Relaxed structures from a DFT study of Ti on Ga's site at the As core of the 30° Shockley partial in GaAs (F-43m)

They can include metastable forms and reference structures, such as a clean host or a free molecule. Learned potentials proposed many of the starting structures, and made any amorphous part.

The defect in the dipole's cell (As288Ga287Ti, charge -2, net moment 1 μB), relaxed in r2SCAN:
576
Lattice="21.4436 -19.6645 0.9696 20.3312 19.6645 -0.8532 0 0 16.0337" pbc="T T T"
As 12.498 9.408 -0.377
Ga 28.734 10.259 -0.266
As 17.19 6.125 -0.2
As 24.155 6.129 -0.153
Ga 19.509 6.938 -0.159
Ga 26.46 6.952 -0.2
As 19.492 9.393 -0.166
As 26.437 9.405 -0.196
Ga 14.83 10.212 -0.243
Ga 21.809 10.213 -0.153
As 14.86 12.674 -0.21
As 21.821 12.668 -0.111
Ga 17.192 13.485 -0.13
Ga 24.136 13.496 -0.128
Ga 15.214 0.393 0.024
As 17.257 15.94 -0.041
As 24.174 15.949 -0.047
Ga 19.59 16.774 -0.009
As 12.979 -0.441 0.057
Ga 26.863 -2.857 0.227
Ga 12.988 -2.882 0.287
As 31.646 -3.584 0.389
Ga 10.722 -6.167 0.549
Ga 31.627 -6.068 0.485
As 8.407 -6.97 0.631
As 10.712 -3.737 0.614
Ga 6.153 -2.871 0.756
Ga 34.003 -2.808 0.861
As 6.283 -0.411 0.906
Ga 4.013 0.421 1.001
As 41.218 -0.426 1.104
Ga 38.933 0.41 1.165
As 4.231 2.88 1.211
As 34.163 -0.366 1.284
Ga 6.589 3.685 1.271
As 6.641 6.148 1.359
Ga 34.489 3.749 1.51
As 34.528 6.19 1.542
Ga 8.989 6.927 1.525
As 11.315 2.69 1.564
Ga 11.33 10.25 1.602
Ti 11.084 0.111 1.681
As 32.189 2.998 1.678
As 13.656 6.069 1.69
Ga 29.909 7.005 1.68
As 29.896 9.441 1.708
Ga 13.644 3.58 1.757
Ga 27.677 3.683 1.849
As 27.622 6.138 1.794
Ga 15.983 6.908 1.786
As 15.99 9.376 1.773
As 22.963 9.39 1.847
Ga 18.316 10.198 1.834
Ga 25.273 10.211 1.818
As 18.426 2.848 1.887
As 25.381 2.857 1.904
Ga 20.734 3.666 1.906
As 20.677 6.12 1.853
Ga 22.988 6.937 1.851
As 18.34 12.658 1.876
As 25.272 12.659 1.861
Ga 20.661 13.484 1.901
As 23.221 -0.421 2.033
As 30.045 -0.406 1.951
Ga 18.584 0.397 2.04
Ga 25.519 0.403 2
As 20.714 15.94 1.988
Ga 23.034 16.78 1.979
As 16.304 -0.428 2.073
As 18.73 -16.791 2.214
Ga 21.045 -15.962 2.18
Ga 21.104 -6.14 2.249
As 21.047 -3.688 2.177
Ga 16.41 -2.877 2.199
Ga 23.356 -2.872 2.18
As 21.11 -13.505 2.253
Ga 16.502 -12.67 2.316
Ga 23.433 -12.687 2.258
As 16.507 -10.222 2.338
As 23.454 -10.229 2.284
Ga 18.816 -9.407 2.29
Ga 25.78 -9.416 2.324
As 18.795 -6.956 2.269
As 25.772 -6.957 2.297
As 14.123 -3.708 2.301
As 28.055 -3.678 2.275
Ga 30.375 -2.82 2.314
Ga 14.168 -6.15 2.351
Ga 28.097 -6.135 2.367
Ga 32.171 0.657 2.377
As 30.451 -10.257 2.466
Ga 11.885 -9.437 2.471
As 11.879 -7.005 2.51
As 32.796 -6.935 2.526
Ga 7.245 -6.179 2.655
As 7.249 -3.743 2.73
Ga 9.535 -2.894 2.673
Ga 35.138 -6.153 2.752
As 35.193 -3.694 2.843
Ga 37.55 -2.893 2.941
As 2.832 -0.419 2.98
Ga 0.551 0.415 3.031
Ga 7.44 0.372 2.952
As 37.788 -0.439 3.152
Ga 35.507 0.365 3.25
As 7.735 2.826 3.281
As 9.549 -0.609 3.506
As 35.615 2.855 3.465
Ga 10.137 3.522 3.533
As 10.153 6.034 3.551
Ga 33.382 6.992 3.569
As 12.491 9.386 3.63
Ga 31.083 3.85 3.693
As 31.051 6.264 3.687
Ga 12.476 6.901 3.665
Ga 28.736 10.222 3.737
As 14.894 2.798 3.794
As 28.84 2.863 3.841
As 17.174 6.103 3.804
Ga 19.495 6.924 3.847
Ga 26.461 6.947 3.805
As 19.483 9.381 3.84
As 26.431 9.394 3.809
Ga 14.82 10.205 3.764
As 14.847 12.672 3.8
As 12.686 -0.459 3.934
As 21.912 2.849 3.919
Ga 17.209 3.642 3.861
Ga 24.213 3.668 3.902
As 24.156 6.122 3.852
Ga 21.801 10.203 3.854
As 21.812 12.659 3.895
Ga 17.179 13.481 3.882
Ga 24.125 13.486 3.878
As 19.771 -0.423 4.043
As 26.629 -0.421 4.047
Ga 14.999 0.331 4.016
Ga 22.059 0.398 4.028
Ga 28.914 0.382 3.975
As 17.235 15.939 3.98
As 24.163 15.94 3.961
Ga 19.564 16.773 4.006
As 22.181 -16.786 4.178
Ga 17.578 -15.966 4.236
Ga 24.513 -15.957 4.187
As 17.583 -3.696 4.206
As 24.534 -3.693 4.208
Ga 19.879 -2.874 4.172
Ga 26.85 -2.866 4.243
As 17.642 -13.508 4.303
As 24.587 -13.499 4.265
Ga 19.953 -12.687 4.265
Ga 26.923 -12.689 4.324
As 19.97 -10.23 4.291
As 26.953 -10.224 4.343
Ga 22.286 -9.413 4.285
As 15.336 -6.969 4.341
As 22.27 -6.959 4.263
Ga 17.636 -6.143 4.276
Ga 24.59 -6.146 4.285
Ga 12.948 -2.861 4.303
As 13.053 -10.242 4.449
Ga 15.354 -9.413 4.356
Ga 29.289 -9.41 4.444
As 29.301 -6.934 4.397
As 31.662 -3.584 4.394
Ga 10.721 -6.231 4.544
Ga 31.632 -6.069 4.491
As 8.399 -7.006 4.631
As 10.706 -3.816 4.589
Ga 6.14 -2.879 4.762
Ga 34.042 -2.846 4.854
As 6.202 -0.415 4.921
Ga 32.256 0.651 4.861
Ga 3.951 0.426 5.019
As 41.154 -0.425 5.137
Ga 38.868 0.41 5.208
As 4.213 2.881 5.221
As 34.378 -0.432 5.28
Ga 6.576 3.676 5.272
As 6.635 6.139 5.367
Ga 34.51 3.753 5.491
Ga 8.989 6.903 5.521
As 11.365 2.736 5.636
As 32.227 2.976 5.642
As 34.536 6.192 5.554
Ga 11.327 10.242 5.606
As 13.666 6.084 5.701
Ga 29.903 7.005 5.72
As 29.894 9.437 5.731
Ga 13.693 3.608 5.76
Ga 27.668 3.684 5.828
As 27.616 6.137 5.804
Ga 15.993 6.915 5.792
As 15.992 9.379 5.778
Ga 18.317 10.196 5.841
Ga 25.269 10.198 5.824
As 30.242 -0.35 5.944
As 18.423 2.845 5.884
As 25.373 2.855 5.912
Ga 20.732 3.662 5.909
As 20.674 6.115 5.857
Ga 22.986 6.931 5.855
As 22.959 9.383 5.854
As 25.262 12.645 5.865
As 18.339 12.654 5.881
Ga 20.659 13.479 5.907
As 16.293 -0.435 6.011
Ga 11.639 0.287 6.049
Ga 18.577 0.394 6.014
Ga 25.484 0.402 6.038
As 20.706 15.935 5.992
Ga 23.02 16.774 5.98
As 23.198 -0.425 6.06
As 18.712 -16.79 6.227
Ga 21.03 -15.959 6.193
As 21.045 -3.691 6.192
Ga 16.415 -2.879 6.202
Ga 23.353 -2.875 6.192
As 21.103 -13.503 6.263
Ga 16.507 -12.668 6.324
Ga 23.426 -12.681 6.27
As 23.453 -10.223 6.294
Ga 18.816 -9.407 6.302
Ga 25.781 -9.408 6.335
As 18.794 -6.957 6.284
As 25.778 -6.948 6.305
Ga 21.103 -6.142 6.262
As 14.132 -3.723 6.278
As 28.077 -3.659 6.279
Ga 30.403 -2.784 6.313
As 16.508 -10.221 6.352
Ga 14.174 -6.167 6.352
Ga 28.107 -6.122 6.373
As 30.451 -10.275 6.469
Ga 11.894 -9.475 6.477
As 11.896 -7.054 6.498
As 32.791 -6.941 6.535
Ga 9.55 -3.04 6.623
Ga 7.236 -6.206 6.651
As 7.232 -3.771 6.732
Ga 35.131 -6.155 6.771
As 35.176 -3.693 6.879
Ga 7.329 0.4 6.949
Ga 37.528 -2.882 6.964
As 2.792 -0.424 6.989
Ga 0.529 0.419 7.036
As 9.522 -0.633 7.157
As 37.706 -0.421 7.211
Ga 35.412 0.443 7.341
As 7.75 2.83 7.282
As 35.597 2.902 7.49
Ga 10.153 3.563 7.568
As 10.153 6.057 7.567
Ga 33.379 6.984 7.587
As 12.493 9.394 7.637
Ga 31.084 3.731 7.681
As 31.071 6.181 7.689
Ga 12.484 6.913 7.676
Ga 28.728 10.232 7.745
As 14.936 2.832 7.807
As 28.812 2.886 7.84
As 17.189 6.121 7.813
Ga 26.456 6.94 7.816
As 19.488 9.388 7.849
As 26.43 9.39 7.818
Ga 14.826 10.204 7.771
As 14.855 12.667 7.807
Ga 29.001 0.442 7.91
As 21.909 2.849 7.928
Ga 17.245 3.665 7.87
Ga 24.212 3.67 7.911
As 24.15 6.122 7.862
Ga 19.508 6.933 7.855
Ga 21.805 10.205 7.863
As 21.811 12.66 7.904
Ga 17.187 13.48 7.888
Ga 24.123 13.48 7.883
As 12.944 -0.471 8.046
As 26.702 -0.408 8.025
Ga 15.193 0.385 8.019
Ga 22.025 0.397 8.044
As 17.249 15.937 7.979
As 24.148 15.933 7.961
Ga 19.579 16.772 8.016
As 19.73 -0.421 8.052
As 22.176 -16.784 8.186
Ga 24.508 -15.951 8.196
As 17.573 -3.694 8.219
As 24.544 -3.684 8.215
Ga 19.87 -2.871 8.183
Ga 26.862 -2.857 8.243
Ga 17.577 -15.961 8.254
As 17.64 -13.504 8.317
As 24.583 -13.496 8.274
Ga 19.952 -12.685 8.279
Ga 26.922 -12.694 8.333
As 19.972 -10.229 8.302
Ga 22.288 -9.411 8.296
As 22.276 -6.956 8.272
Ga 17.628 -6.144 8.289
Ga 24.595 -6.139 8.293
Ga 12.993 -2.919 8.289
As 26.952 -10.228 8.351
Ga 15.345 -9.415 8.369
Ga 29.289 -9.418 8.447
As 15.325 -6.968 8.358
As 29.298 -6.94 8.404
As 31.645 -3.586 8.405
As 13.041 -10.24 8.48
Ga 10.741 -6.297 8.519
Ga 31.626 -6.071 8.5
As 10.761 -3.893 8.527
As 8.399 -7.002 8.633
Ga 6.119 -2.899 8.759
Ga 34.002 -2.809 8.878
As 6.148 -0.429 8.912
Ga 3.909 0.436 9.011
As 41.193 -0.429 9.155
Ga 38.915 0.409 9.2
As 4.22 2.883 9.225
As 34.165 -0.367 9.304
Ga 6.594 3.671 9.283
As 6.639 6.137 9.376
Ga 34.49 3.748 9.536
Ga 8.988 6.918 9.538
As 11.424 2.801 9.648
As 34.529 6.189 9.576
Ga 11.33 10.247 9.615
As 9.571 -0.621 9.736
As 32.189 2.998 9.698
As 13.688 6.121 9.71
Ga 29.909 7.006 9.699
As 29.895 9.444 9.728
Ga 13.74 3.658 9.773
As 27.622 6.14 9.813
Ga 16.014 6.937 9.803
As 16.003 9.396 9.79
Ga 25.277 10.21 9.831
As 18.432 2.853 9.9
As 25.38 2.858 9.921
Ga 20.74 3.668 9.92
Ga 27.677 3.684 9.867
As 20.68 6.122 9.868
Ga 22.991 6.939 9.867
As 22.966 9.391 9.863
Ga 18.328 10.21 9.852
As 18.346 12.667 9.894
As 25.275 12.66 9.869
Ga 20.669 13.488 9.92
As 23.221 -0.419 10.049
As 30.046 -0.406 9.968
Ga 11.767 0.376 9.992
Ga 25.519 0.405 10.016
As 20.722 15.943 10.008
Ga 23.043 16.777 9.998
As 16.29 -0.421 10.079
Ga 18.579 0.402 10.052
As 18.722 -16.791 10.235
Ga 21.035 -15.959 10.204
As 21.049 -3.688 10.197
Ga 16.413 -2.873 10.219
Ga 23.358 -2.87 10.198
As 21.106 -13.504 10.274
Ga 16.502 -12.671 10.338
Ga 23.427 -12.683 10.282
As 23.452 -10.227 10.304
Ga 18.816 -9.408 10.311
Ga 25.777 -9.412 10.342
As 18.797 -6.958 10.291
As 25.771 -6.955 10.314
Ga 21.106 -6.14 10.269
As 14.124 -3.708 10.312
As 28.055 -3.677 10.29
Ga 30.375 -2.82 10.33
As 16.508 -10.224 10.361
Ga 14.163 -6.155 10.37
Ga 28.097 -6.134 10.38
Ga 32.172 0.657 10.397
As 30.451 -10.264 10.478
Ga 11.881 -9.429 10.507
As 11.868 -6.99 10.547
As 32.795 -6.938 10.541
Ga 9.576 -2.983 10.458
Ga 7.249 -6.186 10.655
As 7.267 -3.746 10.714
Ga 35.137 -6.154 10.769
Ga 7.518 0.4 10.794
As 35.192 -3.696 10.862
Ga 37.548 -2.895 10.964
As 2.844 -0.423 11.027
Ga 0.559 0.416 11.073
As 37.783 -0.441 11.186
Ga 35.504 0.363 11.277
As 7.805 2.827 11.277
As 35.616 2.851 11.488
Ga 10.19 3.584 11.592
As 10.165 6.075 11.574
Ga 33.377 7.009 11.597
As 12.498 9.405 11.648
Ga 31.083 3.855 11.712
As 31.05 6.27 11.708
Ga 12.494 6.927 11.69
As 14.932 2.855 11.825
As 17.193 6.125 11.825
Ga 26.466 6.96 11.823
As 26.439 9.411 11.827
Ga 14.83 10.218 11.782
Ga 28.744 10.247 11.754
As 14.853 12.682 11.818
As 21.915 2.855 11.938
As 28.84 2.866 11.859
Ga 17.251 3.668 11.886
Ga 24.216 3.675 11.92
As 24.161 6.13 11.87
Ga 19.512 6.939 11.865
As 19.497 9.395 11.858
Ga 21.815 10.216 11.872
As 21.831 12.672 11.912
Ga 17.187 13.487 11.901
Ga 24.148 13.499 11.893
Ga 22.061 0.403 12.042
Ga 28.914 0.385 11.991
As 17.245 15.943 11.999
As 24.205 15.954 11.97
Ga 19.578 16.774 12.027
As 12.78 -0.43 12.094
As 19.77 -0.419 12.054
As 26.63 -0.42 12.063
Ga 15.081 0.406 12.05
As 22.186 -16.785 12.196
Ga 24.52 -15.959 12.207
As 17.58 -3.692 12.225
As 24.536 -3.691 12.226
Ga 19.878 -2.87 12.189
Ga 17.577 -15.967 12.258
As 17.643 -13.509 12.324
As 24.588 -13.5 12.284
Ga 19.954 -12.687 12.287
Ga 26.923 -12.689 12.34
As 19.972 -10.231 12.311
Ga 22.287 -9.412 12.305
As 22.273 -6.958 12.282
Ga 17.633 -6.141 12.294
Ga 24.591 -6.144 12.303
Ga 12.945 -2.877 12.301
Ga 26.852 -2.865 12.26
As 26.953 -10.224 12.356
Ga 15.351 -9.408 12.375
As 15.331 -6.964 12.362
As 29.3 -6.93 12.409
As 31.661 -3.583 12.41
As 13.045 -10.217 12.488
Ga 29.288 -9.404 12.453
Ga 10.684 -6.098 12.54
Ga 31.632 -6.068 12.506
As 8.399 -6.971 12.647
As 10.64 -3.627 12.565
Ga 6.199 -2.88 12.772
Ga 34.04 -2.848 12.872
As 6.451 -0.423 12.884
Ga 32.252 0.652 12.88
Ga 4.126 0.411 12.986
As 41.17 -0.426 13.172
Ga 38.879 0.41 13.235
As 4.256 2.874 13.223
As 34.37 -0.434 13.302
Ga 6.61 3.672 13.283
As 6.65 6.141 13.37
Ga 34.509 3.754 13.508
Ga 8.989 6.944 13.536
As 34.537 6.193 13.57
Ga 11.332 10.255 13.625
As 11.396 2.812 13.678
As 32.226 2.977 13.659
As 13.684 6.121 13.725
Ga 29.905 7.023 13.738
Ga 13.719 3.654 13.793
Ga 27.67 3.692 13.845
As 27.62 6.149 13.821
Ga 16.01 6.937 13.812
As 16.004 9.397 13.797
As 29.892 9.461 13.751
Ga 25.284 10.223 13.844
As 18.433 2.855 13.914
As 25.376 2.86 13.93
Ga 20.742 3.671 13.932
As 20.683 6.126 13.878
Ga 22.995 6.944 13.874
As 22.972 9.399 13.873
Ga 18.33 10.21 13.858
As 18.354 12.666 13.899
As 25.288 12.676 13.887
Ga 20.676 13.491 13.924
As 16.31 -0.421 14.041
As 30.24 -0.35 13.962
Ga 18.594 0.403 14.031
As 20.738 15.946 14.007
Ga 23.063 16.785 13.995
As 23.199 -0.421 14.075
Ga 11.652 0.379 14.123
Ga 25.485 0.405 14.053
As 18.72 -16.79 14.246
Ga 21.039 -15.962 14.212
As 21.046 -3.688 14.208
Ga 16.403 -2.872 14.216
Ga 23.354 -2.872 14.209
As 21.108 -13.505 14.282
Ga 16.507 -12.666 14.341
Ga 23.43 -12.683 14.29
As 23.456 -10.225 14.311
Ga 18.817 -9.406 14.319
As 18.795 -6.956 14.299
As 25.78 -6.948 14.321
Ga 21.104 -6.14 14.278
As 14.114 -3.708 14.298
As 28.078 -3.659 14.296
Ga 30.403 -2.784 14.33
As 16.509 -10.219 14.369
Ga 25.783 -9.408 14.351
Ga 14.163 -6.149 14.366
Ga 28.108 -6.121 14.389
As 30.451 -10.246 14.48
Ga 11.87 -9.389 14.494
As 11.849 -6.939 14.518
As 32.794 -6.932 14.552
Ga 7.263 -6.156 14.68
Ga 9.578 -2.833 14.705
Ga 35.134 -6.15 14.789
As 7.29 -3.713 14.763
As 35.179 -3.69 14.896
Ga 37.531 -2.881 14.98
As 2.915 -0.415 14.974
Ga 0.617 0.414 15.034
Ga 7.527 0.426 14.988
As 37.704 -0.421 15.226
As 9.721 -0.475 15.327
As 7.769 2.876 15.303
Ga 35.411 0.443 15.356
As 35.6 2.901 15.503
Ga 10.152 3.642 15.607
As 10.15 6.115 15.569
Ga 33.374 6.998 15.59
Ga 31.084 3.734 15.696
As 31.07 6.186 15.702
Ga 12.485 6.931 15.699
As 14.928 2.837 15.836
Ga 28.999 0.443 15.926
As 21.913 2.852 15.949
As 28.812 2.888 15.856
Ga 17.237 3.669 15.898
Ga 24.216 3.675 15.929
As 26.701 -0.408 16.041
As 19.736 -0.418 16.07
Ga 22.03 0.399 16.06
As 22.2 -16.787 16.197
Ga 24.534 -15.965 16.207
As 17.568 -3.691 16.229
As 24.545 -3.685 16.231
Ga 19.867 -2.869 16.196
Ga 17.58 -15.961 16.269
As 17.642 -13.504 16.332
As 24.596 -13.505 16.285
Ga 19.954 -12.685 16.294
Ga 26.932 -12.696 16.343
As 19.974 -10.229 16.317
Ga 22.29 -9.41 16.312
As 22.277 -6.955 16.288
Ga 17.624 -6.141 16.299
Ga 24.596 -6.14 16.309
As 26.955 -10.229 16.364
Ga 15.344 -9.408 16.381
As 15.32 -6.962 16.367
As 29.298 -6.934 16.422
As 13.035 -10.22 16.471
Ga 29.289 -9.41 16.467
